Computed values

Task: estimate the DFT (PBEsol) result for ilmenite-type Cl3MnNa (-1.5% biaxial strain in the (11-20) plane) (remark: without LO-TO splitting).
Answer: highest optical phonon frequency at Γ 247 1/cm